formula & symmetry & theory & result \\
\hline
SrLa$_{2}$SnO$_{6}$ & R-3 & DFT (r2SCAN) & conduction-band effective mass parallel to the ab plane 0.64 mₑ; electron effective mass along c 0.46 mₑ \\
NiRhPd & I4mm & DFT (r2SCAN) & net magnetic moment μ 0.77 Bohr magnetons per atom \\
SrCoAsO$_{6}$ & P312 & r²SCAN+U & elastic stiffness C11 250 GPa; elastic stiffness C12 105 GPa; elastic stiffness C13 61.8 GPa; elastic stiffness C33 143 GPa; elastic stiffness C44 44.6 GPa; elastic stiffness C15 22.5 GPa \\
Pb2DyUS6 & R3 & r²SCAN+rVV10 & formation energy per atom -1.38 eV per atom \\